Calculated properties

Co3GaVSe8 (R3m) by PET-OMat-S (machine-learned potential) -> B$_0$ 61 GPa
Sr2TaPt4Si3 (P-4m2) by PET-OMat-S (machine-learned potential) -> B$_0$ 118 GPa
CoNi$_7$ (I4/mmm, #139) by EAM (force field) -> B$_0$ 180 GPa
Fe$_3$Co$_3$Ni$_2$ (Immm, #71) by PBEsol -> B$_0$ 223 GPa
Ba$_3$Sr$_3$Pb$_2$SiGe$_3$ (C2, #5) by r²SCAN -> B$_0$ 34 GPa
fluorite-type cobalt disilicide (Fm-3m, #225) by WC -> B$_0$ 193 GPa [experimental value: CoSi2 (Fm-3m): bulk modulus = 158 GPa (298 K, 660 A film on Si(100), from fitted C11 and C12, Brillouin scattering)]
Zr6PtSn (Pm-3) by PBEsol -> B$_0$ 127 GPa
PbSn4S5 (R-3m) by PET-MAD-S 1.6 (machine-learned potential) -> B$_0$ 55 GPa
ScMn3Au12 (P4/mmm) by MACE-MPA-0 (machine-learned potential) (remark: not the ground state) -> B$_0$ 117 GPa
HfMo$_5$ (Cmmm, #65), fixed TiMo$_5$ cell by SevenNet-l3i5 (machine-learned potential) -> B$_0$ 287 GPa
ScCu2O4 (I41/a), on the lattice of GdCu2O4 by PBEsol -> B$_0$ 99 GPa
Na2BeSnP2 (P3m1) by N12 -> B$_0$ 43 GPa